Simulation summary

crystal & case & method & remark & calculated bandgap energy (counting any defect levels) [eV] \\
\hline
wurtzite GaN alloyed with Ca and Si at 16.7% and 16.7% of the cation sites, respectively & (0001) film, -2% biaxial strain, one Ga₃₂Ca₈Si₈N₄₈ SQS & HSE06 on r²SCAN+rVV10 geometries & this method missed its lab check & 2.74 \\